Computed values

| Compound | Space group | System | Method | Nearest-neighbor C-S distance (charge state +2) [Å] | Carbon displacement from the lattice site in the +2 charge state [Å] | Nearest-neighbor C-S distance (charge state +1) [Å] | Carbon displacement from the lattice site in the +1 charge state [Å] | Nearest-neighbor C-S distance (charge state -1) [Å] | Carbon displacement from the lattice site in the -1 charge state [Å] |
|---|---|---|---|---|---|---|---|---|---|
| Zn4SeS3 | P-43m | C substitutional on Zn (CZn), ordered alloy | HSE06 hybrid DFT | 1.88 | 0.04 | 1.77 | 0.66 | 1.58 | 2.66 |